{"formula": "Zr₂GeSiTe₈", "sg": "Pmmm, no. 47", "xc": "r²SCAN+rVV10", "density of states within about 0.4 eV of the Fermi level [states/eV per atom]": 0.572}
{"formula": "VSn4S9Se", "sg": "P3m1", "case": "+2.4% biaxial strain in the (0001) plane", "xc": "PBE+D3(BJ)", "density of states within about 0.4 eV of the Fermi level [states/eV per atom]": 0.216, "spin polarisation near the Fermi level [%]": 76.52, "largest spin moment on one atom [μB]": 1.374, "energy relative to the unstrained cell [meV/atom]": 10.03, "mean in-plane stress, positive in tension [GPa]": 2.931}
{"formula": "RuCo3Si8", "sg": "Cmmm", "xc": "r²SCAN", "density of states within about 0.4 eV of the Fermi level [states/eV per atom]": 0.386}
{"formula": "TiNb₂Mo₃N₆", "sg": "P3m1, no. 156", "case": "shear strain of +2.25% between the [11-20] and [1-100] directions", "xc": "r²SCAN", "density of states within about 0.4 eV of the Fermi level [states/eV per atom]": 0.424, "energy relative to the unstrained cell [meV/atom]": 2.135, "shear stress [GPa]": 3.285}
{"formula": "Fe7Ge4", "sg": "P-6m2", "case": "-1% biaxial strain in the (11-20) plane", "xc": "PBE", "density of states within about 0.4 eV of the Fermi level [states/eV per atom]": 0.836, "spin polarisation near the Fermi level [%]": -32.58, "largest spin moment on one atom [μB]": 2.320, "energy relative to the unstrained cell [meV/atom]": 2.015, "mean in-plane stress, positive in tension [GPa]": -2.614}
{"formula": "YCu3Te3", "sg": "R-3", "case": "on the lattice of YCu3Se3", "xc": "PBEsol", "density of states within about 0.4 eV of the Fermi level [states/eV per atom]": 0.100}
{"formula": "CrTiCN", "sg": "Cm, no. 8", "case": "+2.4% equibiaxial strain in (001)", "xc": "SCAN", "density of states within about 0.4 eV of the Fermi level [states/eV per atom]": 0.123, "largest spin moment on one atom [μB]": 2.366}
{"formula": "HfZrSi₂Se₈", "sg": "Pmm2, no. 25", "case": "at p = 7.5 GPa", "xc": "LDA", "density of states within about 0.4 eV of the Fermi level [states/eV per atom]": 0.284}
{"formula": "Pt₇Ge₂Si₂", "sg": "P3m1, no. 156", "xc": "r²SCAN", "density of states within about 0.4 eV of the Fermi level [states/eV per atom]": 0.243}
{"formula": "ZrTi₅N₆", "sg": "C2/m, no. 12", "case": "-2% equibiaxial strain in (001)", "xc": "PBE", "density of states within about 0.4 eV of the Fermi level [states/eV per atom]": 0.405, "energy relative to the unstrained cell [meV/atom]": 15.38, "mean in-plane stress, positive in tension [GPa]": -12.76}
{"formula": "Zr₃WMo₂N₆", "sg": "P3m1, no. 156", "case": "at p = 20 GPa", "xc": "LAK", "density of states within about 0.4 eV of the Fermi level [states/eV per atom]": 0.394}
{"formula": "Ti₅Ge₃", "sg": "P6₃/mcm, no. 193", "xc": "PBEsol", "density of states within about 0.4 eV of the Fermi level [states/eV per atom]": 0.728}
{"formula": "W₃MoSe₂Te₆", "sg": "Pm, no. 6", "case": "-3% equibiaxial strain in (001)", "xc": "LDA", "density of states within about 0.4 eV of the Fermi level [states/eV per atom]": 0.285}
{"formula": "HfNbSi₂O₈", "sg": "P2, no. 3", "case": "uniaxial strain ∥ [100]: -1.2%", "xc": "PBEsol", "remark": "doubtful: the average over energy may be far from the value at the Fermi level itself, and can even change the other way", "density of states within about 0.4 eV of the Fermi level [states/eV per atom]": 0.308}
{"formula": "Ga₃Al₃N₄As₂", "sg": "Pmm2, no. 25", "case": "uniaxially strained by +2% along [010], zero transverse strain", "xc": "PBEsol", "density of states within about 0.4 eV of the Fermi level [states/eV per atom]": 0.141, "energy relative to the unstrained cell [meV/atom]": 2.787, "uniaxial stress, positive in tension [GPa]": 3.171}
{"formula": "Sn₂SSe₃", "sg": "P-3m1, no. 164", "xc": "PBE+D3(BJ)", "remark": "doubtful", "density of states within about 0.4 eV of the Fermi level [states/eV per atom]": 0.391}
{"formula": "In₆Sb₅N", "sg": "P31m, no. 157", "case": "-1.2% equibiaxial strain in (0001)", "xc": "rev-vdW-DF2", "density of states within about 0.4 eV of the Fermi level [states/eV per atom]": 0.108}
{"formula": "VFe₆Co₅", "sg": "Cmmm, no. 65", "case": "shear strain of +2.25% between the [100] and [010] directions", "xc": "revPBE", "remark": "doubtful", "density of states within about 0.4 eV of the Fermi level [states/eV per atom]": 0.767, "spin polarisation near the Fermi level [%]": -42.97, "largest spin moment on one atom [μB]": 2.827}
{"formula": "Ag₂CuSn", "sg": "P3m1, no. 156", "case": "at p = 6 GPa", "xc": "LDA", "remark": "doubtful", "density of states within about 0.4 eV of the Fermi level [states/eV per atom]": 0.307}
{"formula": "Ti₃Nb₂WN₆", "sg": "Cmmm, no. 65", "xc": "PBEsol", "density of states within about 0.4 eV of the Fermi level [states/eV per atom]": 0.486}
{"formula": "HfW₃C₂", "sg": "P6₃/mmc, no. 194", "case": "(0001) plane strained biaxially by +2%, remaining dimensions unchanged", "xc": "vdW-DF-cx", "density of states within about 0.4 eV of the Fermi level [states/eV per atom]": 0.778, "energy relative to the unstrained cell [meV/atom]": 19.92, "mean in-plane stress, positive in tension [GPa]": 10.80}
{"formula": "RuMn₂Pd", "sg": "P4/mmm, no. 123", "xc": "PBE", "density of states within about 0.4 eV of the Fermi level [states/eV per atom]": 0.603, "largest spin moment on one atom [μB]": 3.349}
{"formula": "ZrSi₅Ge₆", "sg": "Pmm2, no. 25", "xc": "PBE", "density of states within about 0.4 eV of the Fermi level [states/eV per atom]": 0.166}
{"formula": "SrHfFe₂Ga₁₀", "sg": "Pmmm, no. 47", "xc": "LDA", "density of states within about 0.4 eV of the Fermi level [states/eV per atom]": 0.420}
{"formula": "TaWS₂Se₂", "sg": "P3m1, no. 156", "case": "uniaxial strain ∥ [1-100]: +1.2%", "xc": "PBE+D3(BJ)", "remark": "doubtful: the average over energy may be far from the value at the Fermi level itself, and can even change the other way", "density of states within about 0.4 eV of the Fermi level [states/eV per atom]": 0.348}
{"formula": "MoSiC₂", "sg": "R3m, no. 160", "xc": "LDA", "density of states within about 0.4 eV of the Fermi level [states/eV per atom]": 0.490}
{"formula": "Mg10TlIn", "sg": "C2", "xc": "r²SCAN", "density of states within about 0.4 eV of the Fermi level [states/eV per atom]": 0.358}
{"formula": "CoAg₂Al₃", "sg": "P3m1, no. 156", "case": "without spin polarization", "xc": "BLYP", "density of states within about 0.4 eV of the Fermi level [states/eV per atom]": 0.585}
{"formula": "Ru2CoPtSi8", "sg": "P4mm", "xc": "r²SCAN", "density of states within about 0.4 eV of the Fermi level [states/eV per atom]": 0.398}
{"formula": "Ti4GeSi7", "sg": "C2", "xc": "rSCAN", "density of states within about 0.4 eV of the Fermi level [states/eV per atom]": 0.340}
{"formula": "Mo₄Se₃Te₅", "sg": "Pm, no. 6", "case": "uniaxial strain ∥ [010]: +3%", "xc": "r²SCAN+rVV10", "remark": "doubtful: the average over energy may be far from the value at the Fermi level itself, and can even change the other way", "density of states within about 0.4 eV of the Fermi level [states/eV per atom]": 0.321}
{"formula": "Th₂Zn₁₇", "sg": "R-3m, no. 166", "case": "at the lattice parameters of Th₂Co₁₇", "xc": "r²SCAN", "density of states within about 0.4 eV of the Fermi level [states/eV per atom]": 0.168}